| Compound | Case | Functional | Remark | Stable charge across the gap of Si [e] |
|---|---|---|---|---|
| interstitial O near the interfaces of the HfO2/SiO2 stack on Si(110) | 1.6 Å into the amorphous HfO2 from interface 3, the second interface of SiO2 with HfO2, bonded to 2 Hf + 1 O at charge 0, bonded to 3 Hf at charge -2 | DFT-HSE06 | one site in one model; shallow levels aren't counted; the defect moves or rebonds away from this site | -2 |